crystal  symmetry  system  functional  remark  result
trigonal SrMgCu₂Ga₂ intermetallic  No. 164  -  r2SCAN  -  resistivity times mean free path, ρλ (along c) 83.60 10⁻¹⁶ Ω m²
trigonal CaO₆TeZr  No. 149  -  optPBE-vdW  -  lowest optical phonon at the zone centre (negative if imaginary) 78.97 cm⁻¹
monoclinic S₄SeSn  No. 10  pressurized to 2 GPa  MS0  -  calculated band gap 1.24 eV
orthorhombic Co₄CuAgAl₂ intermetallic  No. 65  -  PET-OMat-S (machine-learned potential)  without LO-TO splitting  top optical phonon 329 cm-1
tetragonal sodium barium strontium phosphide (Na₂BaSrP₂)  No. 115  -  r2SCAN  without LO-TO splitting  top optical phonon 228 cm-1
orthorhombic vanadium tungsten sulfide (VWS₄)  No. 38  -  r2SCAN+SOC  -  net moment 0.16 μB/atom
trigonal scandium aluminum nitride (ScAl₅N₆)  No. 156  (0001) in-plane biaxial strain of -1.5%  r2SCAN  -  lowest optical phonon at the zone centre (negative if imaginary) 76.25 cm⁻¹; mean lattice thermal conductivity at 300 K 116.9 W/(m K); lattice thermal conductivity across the c axis at 300 K 156.2 W/(m K); mean lattice thermal conductivity at 300 K with a single isotope of each element 117.0 W/(m K)
rhombohedral copper chromium bromide (Cu₂CrBr₆)  No. 148  cell parameters taken from Cu₂MoBr₆  LDA  -  density of states within about 0.2 eV of the Fermi level 1.105 states/eV per atom; spin polarisation near the Fermi level 60.60 %; largest spin moment on one atom 2.635 μB